RPBE//rev-vdW-DF2 run on the reaction CH3CH2OH* → CH3CH2O* + H* on Ni(111) (remark: not checked against measurements) finished: reaction energy E_rxn, non-interacting separate adsorbates = -0.35 eV